Calculated properties

With mBJ, we obtain for ordered Hg₀.₅Mg₀.₅Se₀.₅Te₀.₅ in R3m a calculated min. direct gap of 0.817 eV.
With PBEsol+DMFT, we obtain for PdS₂O₅ in C2/c (biaxial ε_∥ = +2.4%, (010) plane) a largest persistent d-electron local moment in the paramagnet of 0.023 Bohr magnetons and a largest equal-time local magnetic moment of any d shell of 0.793 Bohr magnetons.
Calculations on TaLaMg₂O₆ in C2/m with HSE yield an average electron effective mass of 0.58 m_e.
With HSE, we obtain for Hf₃B₂N in P-3m1 (under uniaxial strain of -1.2% in the [0001] direction) a D(E) averaged from about 0.2 eV below to about 0.2 eV above E_F of 0.215 states/eV per atom, a strain-induced change in total energy of 1.836 meV/atom and a σ_uniaxial (tensile > 0) of -3.422 GPa.